Simulation summary

## ErIrGa (#62)
DFT (r2SCAN) results
reflectance (λ = 450 nm): 50 %
reflectance (λ = 550 nm): 52 %
reflectance (λ = 633 nm): 52 %
reflectance (λ = 650 nm): 53 %

## Y3Co2Au (P4/mmm)
DFT (r2SCAN) results
cobalt electric field gradient (V_zz): 0.90 ×10²¹ V/m²
Co quadrupolar asymmetry parameter η_Q: 0.00
magnitude of C_Q(Co): 9.15 MHz
maximum cobalt nuclear quadrupole resonance (NQR) frequency: 1.96 MHz

## LaPtIn2 (#63)
DFT (r2SCAN) results
NN Pt–In separation: 2.67 angstrom
NN La–Pt separation: 3.30 angstrom

## AgPtF5 (#15)
DFT (r2SCAN) results
compression modulus: 38 GPa

## U3Fe2C5 (#139)
DFT (r2SCAN) results
remark: metallic, and in good metals electrons carry most of the heat
bulk-to-shear modulus ratio: 2.54
longitudinal sound velocity: 4.75 km s⁻¹
shear wave velocity: 2.41 km s⁻¹
average speed of sound: 2.71 km s⁻¹
Debye temperature: 348 K
κ_ph,min: 0.99 W/m-K

## monoclinic Gd2Mo3O12
DFT (r2SCAN) results
m* of holes at 11° from the normal to (100): 6.7 mₑ
m_h at 11° to [001]: 10 mₑ
effective hole mass parallel to b: 17 mₑ

## Ta2VB2 (#127)
DFT (r2SCAN) results
compression modulus: 278 GPa

## Pd4Al3 (#148)
DFT (r2SCAN) results
aluminum electric field gradient (V_zz): -0.76 ×10²¹ V/m²
Al quadrupolar asymmetry parameter η_Q: 0.44
magnitude of C_Q(Al): 2.68 MHz
maximum aluminum nuclear quadrupole resonance (NQR) frequency: 0.778 MHz